We ran r2SCAN-D4//ωB97X-D3(BJ) on the gas-phase EI fragmentation pathway RhCl2(OH) + e⁻ → [RhCl2]⁺ + OH + 2e⁻ (remark: not checked against measurements; a ground state's spin is unsure) and found that its thermochemical threshold Eth(0 K) is 12.11 eV.

We ran r2SCAN+rVV10//rev-vdW-DF2 on the reaction NbH3(cyclo[CCHCHCHCH])(Cp)* → NbH3(Cp)* + cyclo[CCHCHCHCH]* on Si-terminated NbSi2(10-12) (remark: the same calculation in rev-vdW-DF2 missed its lab check) and found that its reaction barrier measured from the adsorbed reactant is 1.38 eV.

When tetragonal P42/nmc Hf0.5Zr0.5O2 with Ce substituting 37.5% of the cations (zero external stress, random alloy modelled by one Ce12Hf10Zr10O64 SQS) is calculated with r2SCAN+rVV10 (remark: not checked against measurements; the tetragonal cell is distorted, and is tetragonal only on average), the BH is 149 GPa and the VRH shear modulus is 55 GPa.

We ran rev-vdW-DF2//r2SCAN+rVV10 on diethyl disulfide adsorbed on clean Ru(0001) (surface cell area 1.01 nm²) (remark: this method missed its lab check on desorption) and found that its molecular adsorption energy (negative if bound) is -0.65 eV.

When Ir5 cluster on W(110) (most stable 3D or vertical isomer) is calculated with r2SCAN+rVV10, the smallest Ir-Ir separation within the cluster is 2.45 Å, the d_min(W_surf) is 2.42 Å, the net Bader charge of the cluster is -3.02 e, the μ_spin(cluster), Hirshfeld is 0.0 μ_B and the cluster adhesion energy referenced to the unrelaxed gas-phase cluster in its supported shape (positive means bound) is 22.56 eV.

We ran RPBE on rescaled r2SCAN geometries on a free-standing 0.41 nm thick (111) film of Cu in Fm-3m (2 atomic layers, 300 K, current along [10-1]) (remark: not checked against measurements) and found that its Sharvin conductance per unit width is 6.74 G₀/nm, its ballistic conductance normalised to cross-sectional area is 1.23 ×10¹⁵ S/m², its specific ballistic conductance (G/A) divided by its bulk value is 1.10 and its ratio of electrical conductivity to that of the bulk for a common constant relaxation time is 1.08.

When a Cl atom (bonded to Zr; one of 2 alike) of intact adsorbed ZrCl4 on clean Al(111) (adsorbed at an areal density of 0.91/nm²) is calculated with RPBE ΔSCF on r2SCAN+rVV10 geometries (remark: not checked against measurements), the Cl 2p3/2 core-electron binding energy shift (ΔCEBE) relative to Cl bound to Zr in an isolated ZrCl4 molecule once the adsorbate-free substrate's work function is added is -3.63 eV.

When a C atom (in C8H11O2Si; bonded to 3 H and O; one of 2 alike) of the adsorbed product of the step N-H* + SiPh(OMe)3 → N-SiPh(OMe)2* + MeOH on β-Si3N4(0001) with 6.0 NH2 and 6.0 NH per nm² (coverage 0.67 per nm²) is calculated with PBEsol ΔSCF on r2SCAN+rVV10 geometries (remark: not checked against measurements; the product may have lower forms), the core-level C 1s binding-energy shift (relative to C bonded to 3 H and O in gaseous SiPh(OMe)3) is -1.54 eV.

We ran scalar-relativistic r2SCAN on an isolated pair of neutral Xe and Re atoms (lowest electronic state found, positive if the Re end is positive) and found that its dipole moment with the atoms 0.9 Å apart is -4.90 D, its dipole moment with the atoms 1 Å apart is -3.74 D, its dipole moment with the atoms 1.1 Å apart is -2.45 D, its dipole moment with the atoms 1.2 Å apart is -1.93 D, its dipole moment with the atoms 1.3 Å apart is -1.16 D and its dipole moment with the atoms 1.4 Å apart is -0.26 D.

When AlCl3 adsorbed on hydroxylated monoclinic ZrO2(001), with 7.5 bridging OH per nm² (coverage 0.93 per nm², intact) is calculated with r2SCAN+rVV10, the Bader charge on the adsorbate (net, positive for electron loss) is 0.16 e and the vacuum energy level shift on adsorption is 1.35 eV.

When the aqueous conversion of [Ta(H3SiO4)2(OH)3(H2O)] (distorted octahedral, singlet, ligand bound by 2 O, protonated at O ×6) to [Ta(H3SiO4)2(OH)3] (trigonal bipyramidal, singlet, ligand bound by 2 O, protonated at O ×6) (balanced by liquid water; ligand, in any protonation state: silicate) is calculated with ωB97M-V/SMD//B3LYP-D4 with no outer waters (remark: not checked against measurements), the standard Gibbs energy difference (products − reactants) at 25 °C is 22.9 kJ/mol.

We ran DD-r2SCAN on a vacancy of In next to a vacancy of O in InGaZnO4 in P2/m (with its cations ordered, on the In site with 6 O neighbours at a mean 2.19 Å and the O site with 3 In + 1 Zn neighbours at a mean 2.12 Å, net spin 1 μB at charge 0 and 0 μB at charge -1) (remark: such values missed their lab check) and found that its vertical PL energy, conduction band electron captured by the defect at q = 0 is 1.00 eV, its vertical photoionization energy for electron emission from charge state -1 is 3.47 eV, its vertical PL energy, valence band hole captured by the defect at q = -1 is 0.62 eV and its vertical excitation energy from the VBM to the defect level, initial charge state 0 is 3.08 eV.

When the reaction chain-C6* → CCCC* + C2* on Al/Ni-terminated NiAl(110) (chain-C6: a chain of bare carbon atoms) is calculated with harmonic transition-state theory on RPBE//rev-vdW-DF2, the log₁₀ of the forward rate constant kf (s⁻¹) at 200 °C is -4.4, the log₁₀ of the forward rate constant kf (s⁻¹) at 300 °C is -1.6, the log₁₀ of the forward rate constant kf (s⁻¹) at 400 °C is 0.3 and the log10 of the backward rate constant in site⁻¹ s⁻¹ at 300 °C and unit coverages is 3.6.

We ran transition-state theory on r2SCAN+rVV10 on the reaction C10H23OSi* + H* → C10H24OSi at a full inhibitor layer of (dimethylamino)dimethyl(octyl)silane (bound by SiMe2(nOct)(NMe2) + H* → SiC10H23* + C2H7N; 2.7 per nm²) on amorphous Al2O3 surface with an OH density of 7.2 nm⁻² (surface cell area 1.11 nm²) (remark: this method missed its lab check on layers' densities and losses; one patch of a glass that a learned potential made; the slab has a lower form) and found that its −kB d ln k_des/d(1/T) of the gaseous product at 250 °C is 1.57 eV, its log10 of the frequency factor for desorption of the gaseous product in s⁻¹ at 250 °C is 20.8 and its 250 °C desorption rate constant of the gaseous product, as log10(k/s⁻¹) is 5.7.

We ran r²SCAN on missing O atom with H added, near the boundary of amorphous HfO2 on amorphous In3GaZn2O8 (at a depth of 5.1 Å in amorphous HfO2 from interface 1) (remark: one site in one model; shallow levels aren't counted; the passivant doesn't stay bonded at the defect) and found that its charge state stable throughout the band gap of amorphous In3GaZn2O8 is 3 e.

We ran r2SCAN + a Boltzmann size-effect model on NaTl-type LiZn in Fd-3m (monocrystalline, zero surface specularity, mean over crystallographic orientations) (remark: not checked against measurements; its bulk resistivity comes from a calculation that missed its lab check) and found that its electrical resistivity as a 5 nm thin film at 295 K is 15.1 μΩ-cm, its electrical resistivity as a 10 nm thin film at 295 K is 11.3 μΩ-cm, its electrical resistivity as a 20 nm thin film at 295 K is 9.22 μΩ-cm and its electrical resistivity as a 50 nm thin film at 295 K is 7.99 μΩ-cm.

When gaseous BiCl2 (name: bismuth dichloride) is calculated with ωB97M-V without VV10//ωB97X-D3(BJ) (remark: not checked against measurements), the isotropic static electronic polarizability is 11.0 Å^3.

When the reaction Mo(CH2CHCH2)Cp(CO)2* → Mo(CH2CHCH2)Cp(CO)* + CO* on Mo(110) precovered with 1.7 (Cp) per nm² (supercell area of 1.75 nm²) is calculated with rev-vdW-DF2 (remark: this method missed its lab check on clean surfaces' barriers; an adsorbed state may be short-lived), the reaction barrier measured from the adsorbed reactant is 0.42 eV.

We ran harmonic transition-state theory on optB88-vdW//rev-vdW-DF2 on breakdown of CF3C(O)CC(CF3)O already adsorbed on iridium (111) into CC(CF3)O* and CF3CO* (remark: the same calculation in rev-vdW-DF2 missed its lab check on barriers) and found that its log₁₀ of the forward rate constant kf (s⁻¹) at 200 °C is 5.9, its log₁₀ of the forward rate constant kf (s⁻¹) at 300 °C is 7.1, its log₁₀ of the forward rate constant kf (s⁻¹) at 400 °C is 7.9 and its log10 of the backward rate constant in site⁻¹ s⁻¹ at 300 °C and unit coverages is 5.3.

When B-substituted rutile TiO2 (12-f.u. supercell, 2 B_Ti, 1 oxygen vacancy) (most stable configuration found, fully relaxed cell, P1 symmetry, parent rutile axes a ≤ b, monodomain response at 0 K and fixed strain) is calculated with GGA-PBEsol (remark: the same calculation in r2SCAN+rVV10 missed its lab check; the rutile cell is partly reconstructed; the rutile cell can't hold a distortion that may lower it; the cell is polar, so this may be a frozen ferroelectric's response; undoped rutile TiO2 comes out much too soft), the smallest eigenvalue of the static dielectric tensor is 67.0, the intermediate principal static dielectric constant is 88.8 and the max. principal static k-value is 95.5.

We ran RPBE + transition-state theory with r2SCAN vibrations on LuSi in Cmcm (0.2 at.% excess Lu) (remark: the same calculation in r2SCAN missed its lab check on diffusion in compounds; a lower path may exist) and found that its activation energy for net-transport (non-tracer) diffusion of whole formula units along the b axis at 300 °C is 4.17 eV, its log10 of the mass-transport (not tracer) diffusion coefficient of whole formula units in cm²/s at 100 °C along the b axis is -57.1, its log10 of the mass-transport (not tracer) diffusion coefficient of whole formula units in cm²/s at 300 °C along the b axis is -37.4 and its log10 of the mass-transport (not tracer) diffusion coefficient of whole formula units in cm²/s at 400 °C along the b axis is -31.9.

When Ag in place of one Rh atom 4.3 Å below the Rh(111) surface is calculated with RPBE on rescaled rev-vdW-DF2 geometries (remark: the same calculation in rev-vdW-DF2 missed its lab check on pure metals), the energy to replace one rhodium atom with silver using the elemental solids as reservoirs is 1.21 eV.

When the reaction ReF⁺(g) → Re(g) + F⁺(g) is calculated with ωB97M-V//ωB97X-D3(BJ) (remark: not checked against measurements; includes a large, rough spin-orbit shift), the 0 K dissociation energy is 13.48 eV.

We ran HSE06 on r2SCAN geometries on interstitial aluminum (Al(i)) diffusion in Ta4N3 in I4/mmm (ordered phase of the alloy) (remark: not checked against measurements; a hybrid on so coarse a k-mesh is unreliable in a metal) and found that its migration energy in the (001) plane is 2.93 eV.

We ran ωB97M(2)//PBE0-D3(BJ) on the gas-phase reaction Y(iPr)Cl2 → YCl2 + iPr (remark: not checked against measurements) and found that its BDE at 298 K is 252.8 kJ/mol.

When the dissociation of SiH2I2* into SiH2I* and I* on Si-terminated hexagonal MoSi2(10-11) is calculated with harmonic transition-state theory on rev-vdW-DF2 (remark: this method missed its lab check on barriers; the surface itself rearranges), the log₁₀ of the forward rate constant kf (s⁻¹) at 200 °C is 8.9, the log₁₀ of the forward rate constant kf (s⁻¹) at 300 °C is 9.6, the log₁₀ of the forward rate constant kf (s⁻¹) at 400 °C is 10.0, the log10 of the backward rate constant in site⁻¹ s⁻¹ at 300 °C and unit coverages is -2.1 and the log10 of the probability of reaction per surface impingement from the gas at 300 °C is -2.0.

When gas-phase SiCl2(NH2) fragmentation yielding SiCl2 and NH2 is calculated with B2GP-PLYP-D3(BJ)//ωB97X-D3(BJ) (remark: not checked against measurements), the bond dissociation energy at 0 K is 2.77 eV.

We ran r2SCAN-D4//ωB97X-D3(BJ) on gas-phase ligand exchange between GaF3 and AlCl3 to form GaClF2 and AlCl2F (remark: not checked against measurements) and found that its ΔH of reaction at 298 K is -58.1 kJ/mol.

We ran LAK on r2SCAN geometries on a Zn atom (neighbours O at 1.92, 1.97, 2.05 and 2.08 Å; nearest metal Zn at 2.87 Å; 4.37 Å from the defect) at an O vacancy (charge +1; the missing O was bonded to 4 Zn; nearest metals Zn at 2.0 Å, Zn at 2.0 Å, Zn at 2.1 Å, Zn at 2.2 Å and Zn at 2.8 Å) in amorphous Ga-Zn oxide (Ga:Zn = 1:5) (remark: a learned potential made the glass; it may ionize in a larger cell; this form is never the stable one in HSE06) and found that its integrated s spin density within the atom's PAW sphere is 0.005 electrons, its p-orbital spin population in the atom's PAW sphere is 0.002 electrons and its nd↑ − nd↓ in the atom's PAW sphere is 0.000 electrons.

We ran r2SCAN+rVV10 on (cyclopentadienyl)tris(dimethylamido)hafnium adsorbed on a full inhibitor layer of trimethoxy(propyl)silane (bound by Si(nPr)(OMe)3 + H* → SiC5H13O2* + CH4O; 2.8 per nm²) on amorphous SiO2 surface with an OH density of 4.1 nm⁻² (surface cell area 1.45 nm²) (remark: not checked against measurements; one patch of a glass that a learned potential made; the slab has a lower form) and found that its molecular adsorption energy (negative if bound) is -0.69 eV.

When an O atom (bonded to 3 Ga and 1 Zn; 2.14 Å from the defect) at an O vacancy holding one H (charge -1; as H on metal; the missing O was bonded to 3 Ga; nearest metals Ga at 1.5 Å, Ga at 1.7 Å, Ga at 1.9 Å, Ga at 3.3 Å and Ga at 3.5 Å) in amorphous Ga-Zn oxide (Ga:Zn = 5:1) is calculated with r²SCAN (remark: not checked against measurements; a learned potential made the glass; metals trap two of the electrons, and in HSE06 such forms are almost never as stable as charge +1; without the cell's charged background, about 0.2 eV higher per unit of positive charge; with the core hole its sign may differ), the initial-state contribution to the O 1s binding energy shift from the average over O atoms in the defect-free film is -0.32 eV and the change in the atom's initial-state O 1s binding energy on introducing the defect is -0.22 eV.

We ran CCSD(T)//ωB97X-D3(BJ) on dissociative electron capture by GaF2(NH2) in the gas phase giving GaF2 + NH2⁻ (remark: not checked against measurements) and found that its thermochemical threshold Eth(0 K) is 3.09 eV.